Formula & Case & Method & Remark & Log10 of the desorption rate constant in s⁻¹ (200 °C) & Log10 of the desorption rate constant in s⁻¹ (300 °C) & Log10 of the desorption rate constant in s⁻¹ (400 °C) \\
\hline
cyclo[CH(CH3)CH2CH2CH2CH2CH2] adsorbed on Mo(110) & - & detailed balance with unit sticking on rev-vdW-DF2 & this method missed its lab check on binding energies & 8.3 & 9.7 & 10.6 \\
Al(dmap)I2 adsorbed on Al/Ni-terminated NiAl(110) & dmap: 1-dimethylamino-2-propoxide & detailed balance with unit sticking on optB88-vdW//rev-vdW-DF2 & the same calculation in rev-vdW-DF2 missed its lab check on binding energies; a bond is so stretched that an adsorbate may be little more than its pieces; some starts fell apart, so it may be short-lived & 0.7 & 3.8 & 6.0 \\
SiH3CH3 on Si-terminated NbSi2(10-12) & - & detailed balance with unit sticking on optB88-vdW//rev-vdW-DF2 & the same calculation in rev-vdW-DF2 missed its lab check on binding energies & 9.4 & 10.7 & 11.5 \\
SiI3N(CH3)2 bound to the silicon-terminated (10-11) face of hexagonal-phase MoSi2 & - & detailed balance with unit sticking on rev-vdW-DF2 & this method missed its lab check on binding energies & 10.0 & 11.4 & 12.4 \\
Hhfac adsorbed on Al-terminated θ-CuAl2(001) & Hhfac: hexafluoroacetylacetone (enol) & detailed balance with unit sticking on r2SCAN+rVV10//rev-vdW-DF2 & the same calculation in rev-vdW-DF2 missed its lab check on binding energies & -15.2 & -9.2 & -5.0 \\
SiCl3OC(CH3)(CHC(CH3)(O)) adsorbed on Ni/Si-terminated NiSi(111) & - & detailed balance with unit sticking on rev-vdW-DF2 & this method missed its lab check on binding energies; a lower, chelated state may have been missed & -2.6 & 1.2 & 3.8 \\
SiF2I2 on Si-terminated Mo3Si(110) & - & detailed balance with unit sticking on rev-vdW-DF2 & this method missed its lab check on binding energies; some starts fell apart, so it may be short-lived & -0.5 & 2.5 & 4.5 \\
Al(acac)Cl2 adsorbed on Al/Co-terminated CoAl(110) & acac: acetylacetonate & detailed balance with unit sticking on optB88-vdW//rev-vdW-DF2 & the same calculation in rev-vdW-DF2 missed its lab check on binding energies & -1.2 & 2.5 & 5.0 \\
Ni(CH2CHCH2)Cp adsorbed on Si-terminated NiSi2(111) & - & detailed balance with unit sticking on rev-vdW-DF2 & this method missed its lab check on binding energies & 0.6 & 3.6 & 5.7 \\
CH3F on N/Ti-terminated TiN(100) & - & detailed balance with unit sticking on r2SCAN+rVV10//rev-vdW-DF2 & the same calculation in rev-vdW-DF2 missed its lab check on binding energies & 10.3 & 11.0 & 11.5 \\
AlHBr2 adsorbed on Al-terminated γ-TiAl(110) & - & detailed balance with unit sticking on optB88-vdW//rev-vdW-DF2 & the same calculation in rev-vdW-DF2 missed its lab check on binding energies & -4.0 & -0.4 & 2.2 \\
CH2CCCCH2 adsorbed at the Ru/Si-terminated (110) face of CsCl-type RuSi & - & detailed balance with unit sticking on rev-vdW-DF2 & this method missed its lab check on binding energies & -6.6 & -2.1 & 1.0 \\
cyclo[CH2CH2CH2CH2CH2CH2] surface species on ruthenium (10-11) & - & detailed balance with unit sticking on optB88-vdW//rev-vdW-DF2 & the same calculation in rev-vdW-DF2 missed its lab check on binding energies & 6.6 & 8.1 & 9.1 \\
SiH3N(C(CH3)(NCH(CH3)2))(CH(CH3)2) adsorbed on Si-terminated CoSi2(111) & - & detailed balance with unit sticking on optB88-vdW//rev-vdW-DF2 & the same calculation in rev-vdW-DF2 missed its lab check on binding energies & 8.2 & 10.1 & 11.3 \\
Al(CH3CH(CH2)CH3)2(Me-amd) adsorbed on Al/Rh-terminated RhAl(110) & Me-amd: N,N'-dimethylacetamidinate & detailed balance with unit sticking on optB88-vdW//rev-vdW-DF2 & the same calculation in rev-vdW-DF2 missed its lab check on binding energies & -0.2 & 3.6 & 6.3 \\
HF on Al-terminated RuAl(100) & - & detailed balance with unit sticking on RPBE//rev-vdW-DF2 & the same calculation in rev-vdW-DF2 missed its lab check on binding energies; some starts fell apart, so it may be short-lived & 12.6 & 12.8 & 12.9 \\